α-cristobalite SiO2(101) with 4.9 single silanols per nm², reaction O-Si(SiCl3)Cl2* + NH3 → O-SiCl2(NH2)* + SiHCl3 (co-reactant's ligand exchange; following O-H* + Si2Cl6 → O-Si(SiCl3)Cl2* + HCl; the grafted Si is bonded to one O of the surface; SiCl3 = trichlorosilyl), 1.63 nm² cell | r2SCAN+rVV10 | energy of the slab's highest occupied state with respect to vacuum after reaction and desorption of any gaseous byproduct -6.99 eV | slab LUMO energy relative to vacuum after the reaction step (any gaseous product removed) -1.55 eV | change in slab dipole per cell along the outward normal from before to after the step, once any volatile product has left 0.14 e Å